Simulation summary

GGA-PBEsol predicts that platinum has a density of electronic states g(E) within roughly 0.2 eV on either side of the Fermi level of 1.884 states/eV per atom and a mean Fermi speed of 4.086 10⁵ m/s.

GGA-PBEsol gives MnP-type platinum silicide (under biaxial strain of -4.5% in the (001) plane) a density of electronic states g(E) within roughly 0.2 eV on either side of the Fermi level of 0.276 states/eV per atom, a ΔE vs. the undeformed cell of 58.13 meV atom⁻¹ and a mean biaxial stress (tension positive) of -14.03 GPa.

WC gives HfAg3 (Pm-3m) (same cell size and shape as HfRh3) a density of electronic states g(E) within roughly 0.2 eV on either side of the Fermi level of 1.121 states/eV per atom and a mean Fermi speed of 3.134 10⁵ m/s.

rSCAN predicts that a sheet of Re2SSe3 has a density of electronic states g(E) within roughly 0.2 eV on either side of the Fermi level of 0.228 states/eV per atom.

LDA predicts that ordered Si0.5Ge0.125Sn0.375 (Cm) (under biaxial strain of +1.2% in the (001) plane) has a density of electronic states g(E) within roughly 0.2 eV on either side of the Fermi level of 0.042 states/eV per atom.

PBE+D3(BJ) predicts that HfPtTe4 (P2/m) has a density of electronic states g(E) within roughly 0.2 eV on either side of the Fermi level of 0.381 states/eV per atom.

GGA-PBEsol predicts that ordered Ta0.25Nb0.75N (P-6m2) ([0001] axis strained uniaxially by -1.5%) has a density of electronic states g(E) within roughly 0.2 eV on either side of the Fermi level of 0.104 states/eV per atom, a ΔE vs. the undeformed cell of 6.051 meV atom⁻¹ and a uniaxial stress σ (positive in tension) of -11.96 GPa.

PW91 predicts that Cu2Co3 (P-3m1) has a density of electronic states g(E) within roughly 0.2 eV on either side of the Fermi level of 1.322 states/eV per atom, a spin polarization near E_F of -81.93 % and a highest spin magnetic moment among all atomic sites of 1.730 μB.

GGA-PBEsol predicts that ordered Sn0.25Ge0.75 (P-4m2) ([110] axis strained uniaxially by +2%) has a density of electronic states g(E) within roughly 0.2 eV on either side of the Fermi level of 0.061 states/eV per atom, a ΔE vs. the undeformed cell of 2.172 meV atom⁻¹ and a uniaxial stress σ (positive in tension) of 1.425 GPa.

r²SCAN predicts that CuBePI (Pmm2) (at 1 GPa) has a density of electronic states g(E) within roughly 0.2 eV on either side of the Fermi level of 0.268 states/eV per atom and a mean Fermi speed of 4.711 10⁵ m/s.

GGA-PBE gives HgBiO2 (P63/mmc) (at 1.5 GPa) a density of electronic states g(E) within roughly 0.2 eV on either side of the Fermi level of 0.571 states/eV per atom.

GGA-PBE gives Z-phase NbCrN (under biaxial strain of -0.5% in the (001) plane) a density of electronic states g(E) within roughly 0.2 eV on either side of the Fermi level of 0.371 states/eV per atom, a ΔE vs. the undeformed cell of 1.211 meV atom⁻¹ and a mean biaxial stress (tension positive) of -3.569 GPa.

r²SCAN gives W3GeSi5 (Cm) ([010] axis strained uniaxially by +3%) (remark: doubtful) a density of electronic states g(E) within roughly 0.2 eV on either side of the Fermi level of 0.083 states/eV per atom.

PBE+D3(BJ) predicts that AlB3P4 (Imm2) (remark: doubtful) has a density of electronic states g(E) within roughly 0.2 eV on either side of the Fermi level of 0.050 states/eV per atom.

GGA-PBE predicts that Sc2PBr (P4/mmm) has a density of electronic states g(E) within roughly 0.2 eV on either side of the Fermi level of 1.202 states/eV per atom and a mean Fermi speed of 2.625 10⁵ m/s.

r²SCAN gives MoWCr2N2 (P4mm) a density of electronic states g(E) within roughly 0.2 eV on either side of the Fermi level of 0.442 states/eV per atom.

GGA-PBE predicts that ZrNb3Si2Ge2 (Pmm2) has a density of electronic states g(E) within roughly 0.2 eV on either side of the Fermi level of 0.543 states/eV per atom.

GGA-PBEsol gives ordered Ca0.5Sr0.5Hg (Fm-3m) a density of electronic states g(E) within roughly 0.2 eV on either side of the Fermi level of 0.603 states/eV per atom and a mean Fermi speed of 6.763 10⁵ m/s.

LDA predicts that tin telluride (P-6m2) has a density of electronic states g(E) within roughly 0.2 eV on either side of the Fermi level of 0.383 states/eV per atom and a mean Fermi speed of 7.870 10⁵ m/s.

PW91 predicts that HgPSe2 (R-3m) (at 1.5 GPa) has a density of electronic states g(E) within roughly 0.2 eV on either side of the Fermi level of 0.484 states/eV per atom and a mean Fermi speed of 6.908 10⁵ m/s.

PBE+SOC predicts that ordered Zr0.5Hf0.5N (P-6m2) (same cell size and shape as ZrTiN2) has a density of electronic states g(E) within roughly 0.2 eV on either side of the Fermi level of 0.231 states/eV per atom.

GGA-PBE predicts that NiAgCu2 (R3m) ([0001] axis strained uniaxially by +1%) has a density of electronic states g(E) within roughly 0.2 eV on either side of the Fermi level of 0.576 states/eV per atom, a mean Fermi speed of 5.149 10⁵ m/s, a ΔE vs. the undeformed cell of 0.669 meV atom⁻¹ and a uniaxial stress σ (positive in tension) of 1.682 GPa.

GGA-PBE gives D023 HfAl3 (I4/mmm) (+3% biaxial strain in the (110) plane, other dimensions held) a density of electronic states g(E) within roughly 0.2 eV on either side of the Fermi level of 0.285 states/eV per atom, a ΔE vs. the undeformed cell of 24.13 meV atom⁻¹ and a mean biaxial stress (tension positive) of 6.932 GPa.

GGA-PBEsol predicts that Cu3PSb (P-6m2) has a density of electronic states g(E) within roughly 0.2 eV on either side of the Fermi level of 0.595 states/eV per atom.

optB86b-vdW gives GeSb2S4 (R-3m) (-1% biaxial strain in the (0001) plane) a density of electronic states g(E) within roughly 0.2 eV on either side of the Fermi level of 0.362 states/eV per atom.

GGA-PBEsol predicts that VSnS4 (Cmmm) (same cell size and shape as NbSnS4) has a density of electronic states g(E) within roughly 0.2 eV on either side of the Fermi level of 0.546 states/eV per atom, a spin polarization near E_F of 80.11 % and a highest spin magnetic moment among all atomic sites of 1.131 μB.

GGA-PBEsol gives MoAg (Cmmm) (under biaxial strain of +2.4% in the (010) plane) a density of electronic states g(E) within roughly 0.2 eV on either side of the Fermi level of 0.659 states/eV per atom, a mean Fermi speed of 5.633 10⁵ m/s, a ΔE vs. the undeformed cell of 4.456 meV atom⁻¹ and a mean biaxial stress (tension positive) of 1.791 GPa.

r²SCAN gives monoclinic tantalum ditelluride (C2/m) ([100] axis strained uniaxially by +2%) a density of electronic states g(E) within roughly 0.2 eV on either side of the Fermi level of 0.324 states/eV per atom.

GGA-PBEsol predicts that AuCuSn2 (P-3m1) (-1.5% uniaxial strain along [1-100]) has a density of electronic states g(E) within roughly 0.2 eV on either side of the Fermi level of 0.323 states/eV per atom, a ΔE vs. the undeformed cell of 0.641 meV atom⁻¹ and a uniaxial stress σ (positive in tension) of -0.775 GPa.

revPBE predicts that ordered W0.6Mo0.4 (Fmmm) has a density of electronic states g(E) within roughly 0.2 eV on either side of the Fermi level of 0.498 states/eV per atom.

GGA-PBE predicts that RuSi2 (Fm-3m) (on the lattice of NiSi2) has a density of electronic states g(E) within roughly 0.2 eV on either side of the Fermi level of 0.645 states/eV per atom and a mean Fermi speed of 6.164 10⁵ m/s.

r²SCAN gives HfWN2 (P-6m2) (under biaxial strain of +2.4% in the (0001) plane) a density of electronic states g(E) within roughly 0.2 eV on either side of the Fermi level of 0.322 states/eV per atom, a mean Fermi speed of 2.938 10⁵ m/s, a ΔE vs. the undeformed cell of 22.14 meV atom⁻¹ and a mean biaxial stress (tension positive) of 13.20 GPa.